Simulation summary

According to HSE06 + Boltzmann transport with a constant mean free path, LiRhAl2 in Fm-3m (r2SCAN structure) (remark: not checked against measurements) has a transverse orbital magnetoresistance Δρ/ρ (averaged over three axes, with field times mean free path at 100 T nm) of 0.37 %, a transverse orbital magnetoresistance Δρ/ρ (averaged over three axes, with field times mean free path at 1000 T nm) of 14 %, a longitudinal orbital magnetoresistance Δρ/ρ (averaged over three axes, with field times mean free path at 100 T nm) of 0.22 % and a longitudinal orbital magnetoresistance Δρ/ρ (averaged over three axes, with field times mean free path at 1000 T nm) of 9.3 %.

According to DFT (r2SCAN), an In atom (bonded to 5 O; 3.58 Å from the defect) at an O vacancy holding one H (charge -1; as H on metal; the missing O was bonded to 3 In; nearest metals In at 1.8 Å, In at 1.9 Å, In at 2.1 Å, Ga at 3.5 Å and In at 3.7 Å) in amorphous indium gallium zinc oxide with an atomic ratio of In:Ga:Zn = 3:1:1 (remark: not checked against measurements; a learned potential made the glass; it may ionize in a larger cell; metals trap two of the electrons, and in HSE06 such forms are almost never as stable as charge +1; without the cell's charged background, about 0.2 eV higher per unit of positive charge; with the core hole its sign may differ) has an initial-state In 1s binding-energy shift (relative to its element's mean in the defect-free film) of -0.09 eV and an initial-state In 1s binding-energy shift (relative to the same atom without the defect) of 0.07 eV.

According to B3LYP-D4/C-PCM, the third intermediate in the aqueous cleavage of the Ge-O bond of Ge(OH)3-OSiH3 (a cluster model of SiGe's oxide) by water (3 further explicit waters, in pure water, associative path; at this point: adduct) has a Ge-O distance (bond to the leaving group) of 2.055 Å.

At the rev-vdW-DF2 on r2SCAN+rVV10 geometries level, one strontium atom on an unsupported 1H-phase MoS2 monolayer with one sulfur vacancy on the upper side (remark: the same calculation in r2SCAN+rVV10 missed its lab check) shows a binding energy (at its deepest site, against the free atom, positive if bound) of 3.69 eV and an energy relative to an adatom on the pristine sheet (at its deepest site) of -2.50 eV.

According to r2SCAN+rVV10, an MFM capacitor at V = 0 (film: Pca21 Hf0.5Zr0.5O2 (001), both electrodes: Mo (110)) (8 cation planes thick, ordered alloy, bcc Mo strained to fit the film, abrupt single-domain model, polarization counted from cubic fluorite, with 1/2 F added for each outermost cation at its top interface, polarized toward the top interface, at the interface that the polarization points toward) (remark: not checked against measurements) has a greatest height of the film's O beyond its outermost cations of 1.30 Å.

At the r2SCAN+rVV10 on r2SCAN geometries level, one impact of a neutral 50 eV Ar atom on pristine Si(100) in the p(2×2) asymmetric-dimer structure (incident at 55° from the normal, on a line that passes 0.80 Å from Si at the top and 1.31 Å from Si 1.4 Å below the top, slab at 0 K) (remark: not checked against measurements; one trajectory, not a mean) shows a lasting energy change (of the relaxed slab and whatever left it, at rest, over the untouched slab and the free projectile) of 5.53 eV.

At the transition-state theory with Eckart tunneling on PBE0-D3(BJ)//ωB97X-D3(BJ) level, the gas-phase protolysis MoCp(CO)2(NO) + HCOOH → Mo(HCOO)(CO)2(NO) + CpH (remark: the same calculation in ωB97M-V missed its lab check on rates) shows a log10 of the rate constant in cm³ molecule⁻¹ s⁻¹ (100 °C, high-pressure limit) of -31.4, a log10 of the rate constant in cm³ molecule⁻¹ s⁻¹ (200 °C, high-pressure limit) of -28.0, a log10 of the rate constant in cm³ molecule⁻¹ s⁻¹ (300 °C, high-pressure limit) of -25.7 and a log10 of the rate constant in cm³ molecule⁻¹ s⁻¹ (400 °C, high-pressure limit) of -24.0.

According to transition-state theory with Eckart tunneling on r2SCAN-D4//ωB97X-D3(BJ), the gas-phase formation of CuH and SiH3SiH2Cl from CuCl and Si2H6 via ligand exchange (remark: not checked against measurements) has a log10 of the rate constant in cm³ molecule⁻¹ s⁻¹ (100 °C, high-pressure limit) of -12.7, a log10 of the rate constant in cm³ molecule⁻¹ s⁻¹ (200 °C, high-pressure limit) of -11.9, a log10 of the rate constant in cm³ molecule⁻¹ s⁻¹ (300 °C, high-pressure limit) of -11.4 and a log10 of the rate constant in cm³ molecule⁻¹ s⁻¹ (400 °C, high-pressure limit) of -11.1.